Calculated properties

Cr2TiO8 (C2/m) / HSE06 / calculated least direct gap: 2.80 eV
AlSi4C4N (Pmn21) / r2SCAN / calculated least direct gap: 1.77 eV
MgNiIn4Al4F30 (P-1) / HSE06 / calculated least direct gap: 3.86 eV
Ca3Y3ScAl6Sn3O24 (R-3c) / HSE06 / calculated least direct gap: 4.94 eV / calculated band gap with spin-orbit coupling: 4.94 eV
Ca2SF2 (P-3m1) / r2SCAN / calculated least direct gap: 4.06 eV
Ba6Sb2Te3 (R-3c) / HSE06 / calculated least direct gap: 1.35 eV / calculated band gap with spin-orbit coupling: 1.24 eV
Te20O41 (P1) / HSE06 / calculated least direct gap: 4.31 eV / calculated band gap with spin-orbit coupling: 4.10 eV
ordered Rb0.5Li0.5O (P21/c) / HSE06 / calculated least direct gap: 4.52 eV / calculated band gap with spin-orbit coupling: 4.33 eV